[G0W0@ωB97X-D3(BJ)//ωB97X-D3(BJ)] gaseous InF3(thf), name: trifluoro(tetrahydrofuran)indium (remark: not checked against measurements): binding energy of occupied level 20 (counted from the highest, with levels of like energy grouped) = 34.2 eV, binding energy of occupied level 21 (counted from the highest, with levels of like energy grouped) = 34.5 eV
[HSE06] diamond-cubic germanium, C in an interstitial position (C_i), at the measured lattice, charge +1, spin 1/2, about C2v symmetry, nucleus: Ge with 4 Ge at 2.43 to 2.45 Å, 3.44 Å from the atom with the most spin, mean of 4 alike: net spin on the atom (in its Voronoi cell) = 0.028 electrons, net s spin on the atom (in its PAW sphere) = 0.004 electrons, net p spin on the atom (in its PAW sphere) = 0.015 electrons, net d spin on the atom (in its PAW sphere) = 0.001 electrons
[PBEsol on rescaled r2SCAN geometries] CuAl2 (copper dialuminide) (I4/mcm), interstitial-interstitial C–F complex, modelled in a 96-site supercell of the θ phase (remark: not checked against measurements; the interaction reaches far, so further shells and periodic images may matter): binding energy (of the most stable configuration found, positive if they attract) = 0.223 eV
[PBEsol on r2SCAN geometries] HfC (Fm-3m), Pd on C's site, rich limits set by the pure elements or spontaneous vacancies, ignoring other compounds (remark: not checked against measurements): solution energy (Hf-rich, Pd from bulk Pd) = 2.83 eV, solution energy (C-rich, Pd from bulk Pd) = 4.05 eV
[r2SCAN+rVV10] freestanding AlN thin film with (100) surfaces and 8 cation layers derived from the Fm-3m rocksalt structure, 2×2 supercell, 2 HF adsorbed on each surface per 32 Å² cell (remark: not checked against measurements; it may have no barrier to the lower form; sensitive to the arrangement of H; only metastable; the k-mesh can miss a band edge): ionisation energy (mean of both faces) = 7.93 eV, electron affinity (mean of both faces) = 3.08 eV, calculated band gap (counting any surface states) = 4.85 eV
[TASK] interstitial C near the interface of SiO2 on the polar faces of 4H-SiC, 6.1 Å into the 4H-SiC from interface 2, the C face, (000-1), of 4H-SiC against SiO2, bonded to 1 C + 2 Si at charge +2, bonded to 4 Si at charge -2 (remark: one site in one model; a lower state of another sort isn't counted; the defect moves or rebonds away from this site; its depth differs with its charge; the same calculation in HSE06 missed its lab check): effective correlation energy U (charge -1) = -0.07 eV
[RPBE//rev-vdW-DF2] reaction Ni(iPr-dad)2* → Ni(iPr-dad)* + iPr-dad* on Ni/Si-terminated NiSi(111) precovered with 1.3 N(CH3)2 per nm², 1.54 nm² cell, iPr-dad: 1,4-diisopropyl-1,4-diazabutadiene (remark: the barrier may be too high, as the path starts above the reactants' lowest state; the clean surface's value is doubtful; DFT didn't follow the whole path): energy of the transition state less that on the clean surface, both relative to the gas = 1.04 eV
[r2SCAN] beta-silicon carbide, Zr_i diffusion, path: the lowest for long-range travel, charge +2 (remark: a change of spin could lower the barrier; a doubtful electronic state; not checked against measurements): migration barrier = 1.69 eV